Task: estimate the GGA-PBE result for cubic Co$_7$Ti$_4$Ge$_6$ (space group Im$\bar{3}$m, no. 229).
Answer: formation energy -0.51 eV/atom

Task: estimate the WC result for AlB2-type vanadium diboride (space group P6/mmm, no. 191) (uniaxial strain ∥ [1$\bar{1}$00]: -1.6%).
Answer: density of states within about 0.2 eV of the Fermi level 0.414 states/eV per atom and mean Fermi velocity 4.823 10⁵ m/s

Task: estimate the PW91 result for orthorhombic VTiGe$_2$ (space group Cmmm, no. 65) (remark: doubtful: it includes the strain energy of another functional's geometry).
Answer: formation energy -0.25 eV/atom

Task: estimate the PBE+D3(BJ) result for orthorhombic SnCuAg$_2$ (space group Pmm2, no. 25) (+3% isotropic strain within the (010) plane).
Answer: calculated band gap 0.00 eV

Task: estimate the PET-OMAD-S+D3(BJ) (machine-learned potential) result for CdSnS2 (space group R3m) (+1.5% uniaxial strain along [1-100]).
Answer: volume 24.9 Å³/atom

Q: What does SCAN give for YInGa2O6 (space group P-3m1)?
A: The hole mass (harmonic mean over directions) is 2.027 m_e.

Task: estimate the AM05 result for orthorhombic SnZrHfSiO$_8$ (space group Pmmm, no. 47).
Answer: hole mass (harmonic mean over directions) 2.288 m_e

Q: What does r²SCAN give for tetragonal InSr$_2$SbO$_6$ (space group P4/mmm, no. 123) (with the lattice vectors of Ba$_2$InSbO$_6$)?
A: The shear modulus (Hill average) is 59.41 GPa, the Young's modulus (Hill average) is 151.9 GPa, the elastic constant C11 is 245.5 GPa, the elastic constant C12 is 65.81 GPa and the elastic constant C13 is 53.32 GPa.